Computed values

* the aqueous reaction H3PO4 + Ge(OH)3(OSiH3) → P(O)(OH)2(OGe(OH)3) + SiH3(OH), undissociated molecules at 1 mol/L in pure water, no explicit solvent: ωB97M-V/SMD//B3LYP-D4 (remark: checked against only a few measurements) Gibbs energy of reaction at 25 °C 6.5 kJ/mol, electronic energy of reaction -1.8 kJ/mol
* amorphous InGaZnO4, O atom (bonded to 2 In and 1 Ga at 1.85 to 2.13 Å), defect-free, quenched sample 5: r2SCAN with semicore states (remark: such values missed their lab check; a learned potential made the glass) quadrupole coupling C_Q of ¹⁷O 5.09 MHz